First-principles data

Compound	System	Method	Remark	Result
amorphous SiO₂ slab bearing 4.1 OH per square nanometer of surface	band of the O-H stretch of hydrogen-bonded OH bonded to Si (the 2nd highest in wavenumber of 3 such; one mode per cell) at the reacting site after the step O-H* + SiMe3(NMe2) → O-SiMe2(NMe2)* + CH4, 1.5 nm² supercell	r²SCAN+rVV10	one small patch, and a learned potential made the glass; the product may have lower forms	average interatomic distance in the bonds that stretch 0.983 Å; hydrogen-bonded H···O separation 1.66 Å
clean Si(100)-p(2×2) with buckled dimers	band of the Mo-Cl stretch of Cl bonded to Mo (mixed with the motion of the slab's own bonds; one mode per cell) at the reacting site after the step MoO2Cl2 → MoO2Cl* + Cl*, 1.2 nm² supercell	rev-vdW-DF2	the product may have lower forms	average interatomic distance in the bonds that stretch 2.295 Å
β-Si₃N₄(0001) with NH₂ and NH coverages of 6.0 and 6.0 nm⁻²	band of the N-H stretch of weakly hydrogen-bonded NH bonded to two Si (one mode per cell) at the reacting site after the step N-H* + MoF6 → N-MoF5* + HF, 1.5 nm² supercell	rev-vdW-DF2	the product may have lower forms	average interatomic distance in the bonds that stretch 1.027 Å